Computed values

r2SCAN + SOC run on orthorhombic BaSi2, conduction-band electrons (remark: The undoped crystal's own electrons and holes change the coefficient by 10 μV/K or more up to 10¹⁸ per cm³ at 900 K, and the second set's often at heavier doping and lower temperature too. Those values hang on the gap, and on giving electrons and holes the same relaxation time. r2SCAN usually makes a gap too narrow. HSE06 gives these bands a gap of 1.28 eV) finished: Seebeck coefficient at 300 K (doping 1e+18 per cm³) = -529 μV/K, Seebeck coefficient at 300 K (doping 1e+19 per cm³) = -336 μV/K, Seebeck coefficient at 300 K (doping 1e+20 per cm³) = -177 μV/K, Seebeck coefficient at 300 K (doping 1e+21 per cm³) = -84 μV/K